We ran RPBE on r²SCAN geometries on a single interstitial Mo atom in a-Ni<sub>55</sub>W<sub>45</sub> (largest interstitial voids as initial sites, relaxed, arithmetic mean over sites) (remark: not checked against measurements; a learned potential made the glass; other atoms move most in some hops) and found that its E<sub>sol</sub> at the saddle point of the easiest hop, referenced to bulk Mo is 2.70 eV.